* Cu3GaO6Y2 [C2/m]: HSE06 (remark: doubtful: the cell and its end members may not have kept one structure) ΔE_mix vs. R-3m YCuO2 and R-3m GaCuO2 57.87 meV per atom